MACE-MPA-0 (machine-learned potential) run on barium magnesium copper phosphide BaMgCu5P2 (P4/mmm, no. 123) finished: enthalpy of formation = -0.35 eV atom⁻¹
SevenNet-l3i5 (machine-learned potential) run on cubic potassium cadmium fluoride (Pm-3m, no. 221) finished: enthalpy of formation = -2.48 eV atom⁻¹